DFT results

Zr$_2$Te$_2$Se in P$\bar{3}$m1
functional: r2SCAN+rVV10
average Bader charge of Zr: 1.64 e
average Bader charge of Te: -0.85 e
average Bader charge of Se: -1.59 e

Sn6As2Se3S in C2/m
functional: r2SCAN+rVV10
average Bader charge of Sn: 0.88 e
average Bader charge of As: -0.84 e
average Bader charge of Se: -0.86 e
average Bader charge of S: -1.03 e

GaZn$_2$La$_3$ in Cmmm
functional: r2SCAN
average Bader charge of La: 1.15 e
average Bader charge of Zn: -1.05 e
average Bader charge of Ga: -1.35 e

Y2Ir3AuGe4 in P-4m2
functional: r2SCAN
average Bader charge of Y: 1.82 e
average Bader charge of Ir: -1.30 e
average Bader charge of Au: -0.69 e
average Bader charge of Ge: 0.24 e

Pt$_2$Rh$_3$Ti$_4$ in C2/m
functional: r2SCAN
average Bader charge of Ti: 1.48 e
average Bader charge of Rh: -1.02 e
average Bader charge of Pt: -1.44 e

CrWB in Pmma
functional: r2SCAN
average Bader charge of W: 0.59 e
average Bader charge of Cr: 0.52 e
average Bader charge of B: -1.11 e

Cd$_2$Rh$_5$La$_{15}$ in R3m
functional: r2SCAN
average Bader charge of La: 0.79 e
average Bader charge of Rh: -1.92 e
average Bader charge of Cd: -1.14 e

AmKPo$_2$ in R$\bar{3}$m
functional: r2SCAN+rVV10
average Bader charge of K: 0.78 e
average Bader charge of Am: 1.41 e
average Bader charge of Po: -1.10 e

K3Mn2F7 in I4/mmm
functional: r2SCAN+U
average Bader charge of K: 0.90 e
average Bader charge of Mn: 1.63 e
average Bader charge of F: -0.85 e

ZnAg$_6$Mg$_2$ in P4$_2$/mnm
functional: r2SCAN
average Bader charge of Mg: 1.58 e
average Bader charge of Ag: -0.53 e
average Bader charge of Zn: 0.00 e

Sn$_3$Y$_8$GeTe$_4$ in R$\bar{3}$m
functional: r2SCAN+rVV10
average Bader charge of Y: 1.70 e
average Bader charge of Sn: -1.94 e
average Bader charge of Ge: -2.10 e
average Bader charge of Te: -1.42 e

PaFr$_3$S$_4$ in Cmmm
functional: r2SCAN+rVV10
average Bader charge of Fr: 0.80 e
average Bader charge of Pa: 2.34 e
average Bader charge of S: -1.19 e

Sn$_4$AgPd$_3$Y$_2$ in P$\bar{4}$m2
functional: r2SCAN
average Bader charge of Y: 1.74 e
average Bader charge of Pd: -1.04 e
average Bader charge of Ag: -0.44 e
average Bader charge of Sn: 0.02 e

Ba$_4$As$_2$ICl in P2/m
functional: r2SCAN+rVV10
average Bader charge of Ba: 1.36 e
average Bader charge of As: -1.87 e
average Bader charge of I: -0.82 e
average Bader charge of Cl: -0.89 e

NpGd$_6$O$_{12}$ in R$\bar{3}$
functional: r2SCAN+U
average Bader charge of Gd: 2.15 e
average Bader charge of Np: 2.81 e
average Bader charge of O: -1.31 e

YAsO$_3$ in P2$_1$/m
functional: r2SCAN
average Bader charge of Y: 2.29 e
average Bader charge of As: 1.72 e
average Bader charge of O: -1.34 e

AlAg$_5$ in Cm
functional: r2SCAN
average Bader charge of Ag: -0.19 e
average Bader charge of Al: 0.95 e

Ag$_2$NiCa$_6$ in P2$_1$/c
functional: r2SCAN
average Bader charge of Ca: 1.15 e
average Bader charge of Ni: -2.25 e
average Bader charge of Ag: -2.33 e

InAgP$_2$O$_7$ in P2$_1$/c
functional: r2SCAN
average Bader charge of Ag: 0.76 e
average Bader charge of In: 2.15 e
average Bader charge of P: 3.88 e
average Bader charge of O: -1.53 e

Bi$_2$Ni$_2$TiMg in I$\bar{4}$2d
functional: r2SCAN
average Bader charge of Mg: 1.60 e
average Bader charge of Ti: 1.36 e
average Bader charge of Ni: -0.89 e
average Bader charge of Bi: -0.59 e

Ag$_2$Ca$_3$ in Immm
functional: r2SCAN
average Bader charge of Ca: 1.26 e
average Bader charge of Ag: -1.89 e

elpasolite-type N$_2$H$_8$NaAlF$_6$
functional: r2SCAN
average Bader charge of Na: 0.92 e
average Bader charge of Al: 2.63 e
average Bader charge of N: -1.14 e
average Bader charge of H: 0.51 e
average Bader charge of F: -0.88 e

V2Re in I4/mmm
functional: r2SCAN
average Bader charge of V: 0.66 e
average Bader charge of Re: -1.33 e

OsNiAcO$_6$ in P312
functional: r2SCAN+U
average Bader charge of Ni: 1.38 e
average Bader charge of Ac: 2.43 e
average Bader charge of Os: 2.75 e
average Bader charge of O: -1.09 e

Cs3Tl2AgBr9 in P-3m1
functional: r2SCAN+rVV10
average Bader charge of Cs: 0.87 e
average Bader charge of Tl: 0.97 e
average Bader charge of Ag: 0.58 e
average Bader charge of Br: -0.57 e

ZnNi$_3$ in I4/mmm
functional: r2SCAN
average Bader charge of Ni: -0.09 e
average Bader charge of Zn: 0.28 e

PdSr$_2$Br in P2$_1$/m
functional: r2SCAN+rVV10
average Bader charge of Sr: 1.32 e
average Bader charge of Pd: -1.73 e
average Bader charge of Br: -0.92 e

In$_3$TlCs$_2$F$_{12}$ in R$\bar{3}$m
functional: r2SCAN
average Bader charge of Cs: 0.95 e
average Bader charge of Tl: 0.90 e
average Bader charge of In: 2.20 e
average Bader charge of F: -0.78 e

FeV$_3$Sb$_2$P$_6$O$_{24}$ in P1
functional: r2SCAN+U
average Bader charge of Fe: 2.03 e
average Bader charge of V: 2.09 e
average Bader charge of Sb: 2.10 e
average Bader charge of P: 3.89 e
average Bader charge of O: -1.50 e

Zn$_2$Ag$_2$Sr$_3$ in C2/m
functional: r2SCAN
average Bader charge of Sr: 1.31 e
average Bader charge of Ag: -1.23 e
average Bader charge of Zn: -0.73 e

CsNaB$_2$H$_8$ in R$\bar{3}$m
functional: r2SCAN
average Bader charge of Cs: 0.86 e
average Bader charge of Na: 0.90 e
average Bader charge of B: 1.81 e
average Bader charge of H: -0.67 e

LiCr(PO4)(OH) in P-1
functional: r2SCAN+U
average Bader charge of Li: 0.91 e
average Bader charge of Cr: 1.97 e
average Bader charge of H: 0.61 e
average Bader charge of P: 3.89 e
average Bader charge of O: -1.48 e